First-principles data

HSE06 on r2SCAN geometries run on amorphous In-Ga oxide (In:Ga = 2:1), In atom (bonded to 5 O; to 6 O without the defect; 2.65 Å from the defect) at an O vacancy (charge +2; the missing O was bonded to 2 In and 1 Ga; nearest metals Ga at 2.6 Å, In at 2.6 Å, In at 2.8 Å, In at 3.2 Å and In at 3.4 Å) (remark: such values missed their lab check, which had only other elements; a learned potential made the glass; includes a lasting rearrangement of the glass) finished: ¹¹⁵In nuclear quadrupole coupling constant (C_Q) = 277 MHz